Calculated properties

orthorhombic WV3CN2 [Imm2, orthorhombic] (biaxially strained by -1.2% in the (010) plane) was studied in r2SCAN, where its cell volume per atom equals 10 Å3/atom.
Within r2SCAN, ZrTiCo2 [Fm-3m] is found to have a cell volume per atom of 15 Å3/atom.
Within PBEsol, monoclinic AgPd2S4 [P2/m, monoclinic] is found to have a cell volume per atom of 19 Å3/atom.
Ti2Fe2Ir4CoNi3Ga4 [Fmm2] was studied in PET-OMat-S (machine-learned potential), where its cell volume per atom equals 13 Å3/atom.